Computed values

Compound, Case, Theory, Remark, Result
the gas-phase reaction [SnI2]2 → 2 SnI2, -, ωB97M(2)//PBE0-D3(BJ), -, ΔH_298K of dissociation 107.5 kJ/mol
an extra O atom in amorphous Ru37Ta37N26, "in one cell, at the highest saddle of the easiest endless path, with nearby atoms Ta 1.97, Ta 1.97, Ru 2.18 Å away", r2SCAN, a learned potential made the glass, Bader charge on O -1.22 e; O partial volume (approx.) 12.3 Å3; max. displacement u_max of the host atoms (reached by Ru) 0.42 Å
amorphous SiO2 with 4.1 OH per nm², "surface O atom (bonded to Si, and to W of the adsorbate; accepting an H bond from O; 0.6 Å below the adsorbate-free surface's top heavy atom) beside the adsorbed product of the step O-H* + O-W(NtBu)2(NMe2)* → (O)2W(NtBu)2* + HNMe2 (earlier: W(NtBu)2(NMe2)2 binds at O-H and loses NMe2 as HNMe2), coverage 0.69 per nm²", r2SCAN on r2SCAN+rVV10 geometries, "one small patch, and a learned potential made the glass; the surface is metastable, as it has a lower form; the product may have lower forms", "initial-state Bader charge of O (no core hole) -1.45 e; Bader charge on O in the core-hole state, including the charge of the hole -0.84 e"
amorphous HfO2 surface bearing 6.7 OH groups per nm², "reaction [C6H13S]* + Hf(NMe2)4 → NMe2* + [C6H13S]Hf(NMe2)3 (Hf(NMe2)4 = tetrakis(dimethylamido)hafnium) at a full inhibitor layer of hexanethiol (bound by HexSH + OH* → C6H13S* + H2O; 4.2 per nm²), 1.19 nm² surface unit cell", rev-vdW-DF2//r2SCAN+rVV10, "not checked against measurements; from a constrained structure, not a true saddle; one patch of a glass that a learned potential made; the constraint may raise the top; the products lie above the transition state", transition-state energy relative to the separated reactants 1.64 eV
clean Pt(111), "inhibitor layer of 3-hexyne (bound by hexyne → C6H9* + ½ H2), 1.67 nm² surface unit cell", RPBE//r2SCAN+rVV10, r2SCAN+rVV10 missed its lab check on layers' densities and losses, reaction energy per molecule for raising the grafting density from 0 to 0.6 nm⁻² -0.88 eV; reaction energy per molecule for raising the grafting density from 0.6 to 1.2 nm⁻² -0.67 eV; reaction energy per molecule for raising the grafting density from 1.2 to 1.8 nm⁻² -0.34 eV; reaction energy per molecule for raising the grafting density from 1.8 to 2.4 nm⁻² 0.59 eV; reaction energy per molecule for raising the grafting density from 2.4 to 3 nm⁻² 1.76 eV; reaction energy per molecule for raising the grafting density from 3 to 3.6 nm⁻² 3.25 eV
reaction Me-amd* → CH3NC(CH3)NCH2* + H* on Al/Ni-terminated NiAl(110), "Me-amd: N,N'-dimethylacetamidinate", rev-vdW-DF2, this method missed its lab check, "ETS − EIS, with the adsorbed reactant as initial state 1.07 eV"
gas-phase dissociative electron attachment e⁻ + SiF(OMe)3 → Si(OMe)3 + F⁻, -, PBE0-D3(BJ)//ωB97X-D3(BJ), not checked against measurements, thermochemical onset at 0 K 3.57 eV
gas-phase dissociative electron attachment e⁻ + AsMe2(iPr) → AsMe2 + iPr⁻, -, r2SCAN-D4//ωB97X-D3(BJ), not checked against measurements, thermochemical onset at 0 K 2.68 eV